DFT results

[NEVPT2] rhombohedral scandium sesquioxide [R3̄]: ⁴A2→⁴T2 transition energy of Cr³⁺ = 2.325 eV, Cr³⁺ ⁴T1(F) band energy = 3.36 eV
[NEVPT2] orthorhombic LaInO3 [Pnma]: ⁴A2→⁴T2 transition energy of Cr³⁺ = 1.983 eV, Cr³⁺ ⁴T1(F) band energy = 2.99 eV
[NEVPT2] orthorhombic scandium(III) molybdate [Pbcn]: ⁴A2→⁴T2 transition energy of Cr³⁺ = 1.877 eV, Cr³⁺ ⁴T1(F) band energy = 2.87 eV
[NEVPT2] orthorhombic indium vanadium oxide In₃VO₇ [Cmcm]: ⁴A2→⁴T2 transition energy of Cr³⁺ = 1.918 eV, Cr³⁺ ⁴T1(F) band energy = 2.92 eV